DFT results

HSE06 predicts that monoclinic TiPb3O5 (space group P2_1) has a net spin moment of 0.00 μ_B/atom.